DFT results

Within DFT (PBEsol), Ba<sub>3</sub>WN<sub>3</sub> [Cmcm] is found to have a mean density of states in a window of roughly ±0.4 eV centred on E<sub>F</sub> of 0.376 states/eV per atom.
Within DFT (r2SCAN), Ti<sub>2</sub>CrPt<sub>9</sub> [P4/mmm] (biaxial ε<sub>∥</sub> = -1%, (110) plane) is found to have a mean density of states in a window of roughly ±0.4 eV centred on E<sub>F</sub> of 0.625 states/eV per atom, a degree of spin polarisation around E<sub>F</sub> of 36.49 % and a largest atomic spin magnetic moment of 3.416 μB.
Co<sub>5</sub>Ni<sub>2</sub>Si<sub>2</sub>Ge<sub>2</sub> [P3m1] was studied in mBEEF, where its mean density of states in a window of roughly ±0.4 eV centred on E<sub>F</sub> equals 0.543 states/eV per atom, its degree of spin polarisation around E<sub>F</sub> equals -16.54 % and its largest atomic spin magnetic moment equals 1.593 μB.
Within rVV10, VPtSe2Te2 [Cm] (spins 120° spiral) is found to have a mean density of states in a window of roughly ±0.4 eV centred on E<sub>F</sub> of 0.532 states/eV per atom, a largest atomic spin magnetic moment of 0.829 μB and an energy relative to the ferromagnetically initialized solution of 31.85 meV per V atom.
W<sub>7</sub>Co<sub>6</sub> [R-3m] was studied in hybrid DFT (HSE06), where its mean density of states in a window of roughly ±0.4 eV centred on E<sub>F</sub> equals 0.514 states/eV per atom.
Within DFT (PBEsol), Au<sub>2</sub>In [Pnma] is found to have a mean density of states in a window of roughly ±0.4 eV centred on E<sub>F</sub> of 0.285 states/eV per atom.
Within DFT (r2SCAN), Sc<sub>4</sub>Ru<sub>3</sub>Pd [Cmmm] is found to have a mean density of states in a window of roughly ±0.4 eV centred on E<sub>F</sub> of 0.547 states/eV per atom.
Within hybrid DFT (HSE06), Zr<sub>2</sub>TiCo<sub>2</sub>Si<sub>3</sub> [Cmc2<sub>1</sub>] (biaxial ε<sub>∥</sub> = -1%, (001) plane) is found to have a mean density of states in a window of roughly ±0.4 eV centred on E<sub>F</sub> of 0.500 states/eV per atom, an E<sub>strained</sub> − E<sub>unstrained</sub> of 3.517 meV atom⁻¹ and an average in-plane stress (tensile positive) of -4.013 GPa.
Within DFT (PBEsol), Co<sub>6</sub>LiZnGa<sub>4</sub> [I4/mmm] (biaxial ε<sub>∥</sub> = +0.5%, (100) plane) is found to have a mean density of states in a window of roughly ±0.4 eV centred on E<sub>F</sub> of 0.907 states/eV per atom, an E<sub>strained</sub> − E<sub>unstrained</sub> of 0.635 meV atom⁻¹ and an average in-plane stress (tensile positive) of 1.725 GPa.
Within DFT (PBEsol), AlGaNAs [Pmm2] is found to have a mean density of states in a window of roughly ±0.4 eV centred on E<sub>F</sub> of 0.167 states/eV per atom.
Within WC, FeBi<sub>6</sub>O<sub>12</sub> [R-3] is found to have a mean density of states in a window of roughly ±0.4 eV centred on E<sub>F</sub> of 0.477 states/eV per atom, a degree of spin polarisation around E<sub>F</sub> of 17.20 % and a largest atomic spin magnetic moment of 2.283 μB.
Hf<sub>5</sub>S<sub>6</sub>Te<sub>4</sub> [P3m1] (biaxial ε<sub>∥</sub> = +0.75%, (0001) plane) was studied in rev-vdW-DF2, where its mean density of states in a window of roughly ±0.4 eV centred on E<sub>F</sub> equals 0.269 states/eV per atom, its E<sub>strained</sub> − E<sub>unstrained</sub> equals 0.735 meV atom⁻¹ and its average in-plane stress (tensile positive) equals 0.854 GPa.